We ran PBEsol on tetragonal HfZnGa2 (P4/mmm, No. 123) and found that its modulus of elasticity in shear is 71 GPa and its E-modulus is 176 GPa.

We ran r2SCAN on monoclinic HfTa7Ge8As7Se (Pm, No. 6) and found that its modulus of elasticity in shear is 101 GPa and its E-modulus is 248 GPa.